Calculated properties

## Fe5Ga3 (Cmmm)
DFT-r2SCAN results
partial DOS of Fe 3d states at EF per eV and Fe atom: 0.38
partial DOS of Ga 4s states at EF per eV and Ga atom: 0.034
partial DOS of Ga 4p states at EF per eV and Ga atom: 0.21

## bismuth scandium telluride BiSc5Te4 (No. 71)
r2SCAN+rVV10 results
partial DOS of Bi 6s states at EF per eV and Bi atom: 0.006
partial DOS of Bi 6p states at EF per eV and Bi atom: 0.090
partial DOS of Sc 3d states at EF per eV and Sc atom: 1.15
partial DOS of Te 5s states at EF per eV and Te atom: 0.006
partial DOS of Te 5p states at EF per eV and Te atom: 0.064

## ZrPt6Zn (P4/mmm)
DFT-r2SCAN results
partial DOS of Zr 4d states at EF per eV and Zr atom: 0.17
partial DOS of Pt 5d states at EF per eV and Pt atom: 0.77
partial DOS of Zn 3d states at EF per eV and Zn atom: 0.007

## Zr3Au2Zn intermetallic (No. 123)
DFT-r2SCAN results
partial DOS of Zr 4d states at EF per eV and Zr atom: 0.91
partial DOS of Au 5d states at EF per eV and Au atom: 0.12
partial DOS of Zn 3d states at EF per eV and Zn atom: 0.007

## strontium magnesium ruthenium oxide Sr2MgRuO6 (No. 148)
DFT-r2SCAN results
partial DOS of Sr 4d states at EF per eV and Sr atom: 0.063
partial DOS of Ru 4d states at EF per eV and Ru atom: 1.37
partial DOS of O 2p states at EF per eV and O atom: 0.35

## Nb6Mo5Ir intermetallic (No. 71)
DFT-r2SCAN results
partial DOS of Nb 4d states at EF per eV and Nb atom: 0.33
partial DOS of Mo 4d states at EF per eV and Mo atom: 0.60
partial DOS of Ir 5d states at EF per eV and Ir atom: 0.37

## BaRhAl2 intermetallic (No. 62)
DFT-r2SCAN results
partial DOS of Ba 5d states at EF per eV and Ba atom: 0.64
partial DOS of Rh 4d states at EF per eV and Rh atom: 0.53
partial DOS of Al 3p states at EF per eV and Al atom: 0.59

## Hf (hafnium) (No. 229)
DFT-r2SCAN results
partial DOS of Hf 5d states at EF per eV and Hf atom: 1.55